According to DFT-r2SCAN, Sr2BaO3 [No. 71] has a volume per atom of 18.5 Å³ per atom.